Simulation summary

O-site vacancy in an amorphous InGaZnO4 model cooled at 3 K/ps by HSE06 (relaxed in HSE06) (remark: a learned potential made the glass; not checked against measurements) → standard deviation over samples of the long-range migration barrier from the deepest site, charge +2 0.25 eV